Simulation summary

| crystal | symmetry | system | functional | cell volume per atom [Å³/atom] |
|---|---|---|---|---|
| Y2Zr2O5Se2 | I4/mmm | at 4 GPa | GGA-PBEsol | 16.6 |
| Ge<sub>6</sub>PbSi<sub>5</sub> | Cm | - | MACE-MPA-0 (machine-learned potential) | 23.0 |
| Cr<sub>2</sub>Hf<sub>2</sub>N<sub>5</sub>Zr | R3m | - | GGA-PBEsol | 10.3 |
| HgSeTeZn | P3m1 | - | Stillinger-Weber (force field) | 27.7 |